HLE16 run on Cl₅Cs₂Tl [I4mm] finished: orientationally averaged electronic relative permittivity εr,∞ = 2.356, static refractive index n(0) averaged over directions = 1.535